Simulation summary

| formula | space group | method | magnetic moment per atom [Bohr magnetons per atom] |
|---|---|---|---|
| rock-salt HfC | Fm-3m | r²SCAN+rVV10 | 0.00 |
| Ag$_2$ZnTeI$_2$ | Imm2, No. 44 | r²SCAN+rVV10 | 0.00 |
| hexaiododisilane | R-3, No. 148 | r²SCAN+D4 | 0.00 |
| Li$_3$Sb(BO$_3$)$_2$ | P2$_1$/c, No. 14 | r2SCAN | 0.00 |
| LuSI | Pmmn, No. 59 | vdW-DF-cx | 0.00 |
| Ca$_2$TiO$_4$ | I4/mmm, No. 139 | HSE06 | 0.00 |
| PdBiSb | I4/mmm, No. 139 | LDA | 0.00 |
| thallium pyrovanadate | P-3m1, No. 164 | r2SCAN | 0.00 |
| AuGaTe | R3m, No. 160 | r2SCAN | 0.00 |
| Be$_2$SnS$_4$ | I-4, No. 82 | r2SCAN | 0.00 |
| K2GeAs2O6 | R-3m | HSE06 | 0.00 |
| BaAg$_2$SiSe$_4$ | I222, No. 23 | r²SCAN+rVV10 | 0.00 |
| Hf$_4$CuGe | I422, No. 97 | r2SCAN | 0.10 |
| CsGeH$_3$ | R3m, No. 160 | r2SCAN | 0.00 |
| Cs$_3$BiO$_4$ | Pnma, No. 62 | r²SCAN+rVV10 | 0.00 |
| vanadium disilicide | I4/mmm, No. 139 | r2SCAN | 0.00 |
| SrV$_2$H$_6$ | P6/mmm, No. 191 | r2SCAN | 0.00 |
| Pd$_6$Pt$_9$P$_2$ | R-3, No. 148 | r2SCAN | 0.00 |
| RaPd$_2$Ge | R-3m, No. 166 | r2SCAN | 0.00 |
| CaBe$_2$Sb$_2$ | P-3m1, No. 164 | r²SCAN+rVV10 | 0.00 |
| Ag$_2$HgTeI$_2$ | Cmc2$_1$, No. 36 | HSE06+D3 | 0.00 |
| LiCoAlSi | F-43m, No. 216 | r2SCAN | 0.00 |
| CsV$_3$O$_6$(SeO$_3$)$_2$ | P6$_3$, No. 173 | r2SCAN | 0.00 |
| γ′-Pt$_3$Al | - | r2SCAN | 0.00 |